crystal & space group & system & functional & remark & result \\
\hline
KS9 & C2/c & - & r²SCAN+rVV10 & - & mass density 1.99 g/cm^3; formation energy with respect to competing phases 28 meV atom⁻¹; cohesive energy 3.09 eV per atom \\
La2ScZr4S10 & C2/m & - & r2SCAN & - & V/N 21.1 Å3/atom \\
V$_{3}$Zr$_{2}$ScN$_{3}$ & Pmmn & $\mathrm{H_{i}}$ center & r2SCAN & - & E$_{b}$ of one added H atom 0.62 eV; ΔV on adding one H atom 1.9 Å3; net spin moment change of the simulation cell after inserting one hydrogen atom 0.00 μ_B \\
Ta6NbPdSe & P4/nmm & - & rev-vdW-DF2 & - & calculated band gap 0.00 eV \\
Bi$_{2}$ZnPtCs$_{2}$ & P$\bar{4}$m2 & - & r²SCAN+rVV10 & - & heat of formation -0.28 eV per atom \\
ZnMo$_{2}$N & P6$_{3}$/mmc & (21$\bar{3}$0)-oriented surface & PBEsol & - & workfunction 4.27 eV \\
TaCuO$_{3}$ & R$\bar{3}$c & (10$\bar{1}$0)-oriented surface & r2SCAN & - & surface energy 0.69 J m-2 \\
BaGeO$_{3}$ & P2$_{1}$/c & - & r2SCAN & - & V/N 17.7 Å3/atom \\
Pd3AuZn3In & R3m & (01-18) surface & the study of adsorption in HSE06+D4 (starting from r²SCAN's structures) & on one of two sides that nearly tie & HSE06+D4 adsorption energy of hydrogen -0.46 eV; CO adsorption energy (HSE06+D4) -1.16 eV; E$_{ads}$(H) − E$_{ads}$(CO) (HSE06+D4) 0.70 eV \\
KV$_{2}$Mo$_{2}$O$_{12}$As & P2$_{1}$2$_{1}$2$_{1}$ & - & HSE06 & - & calculated band gap 2.57 eV \\
K3La2V3O12 & Ia-3d & - & r2SCAN & - & mass density 3.80 g/cm^3; formation energy with respect to competing phases 50 meV atom⁻¹; cohesive energy 5.83 eV per atom \\
ordered RhGa$_{0.5}$Al$_{0.5}$ & Fm$\bar{3}$m & (110)-oriented surface, sites: 1 & RPA, on RPBE's structures & - & E$_{ads}$(H) from the RPA -0.36 eV \\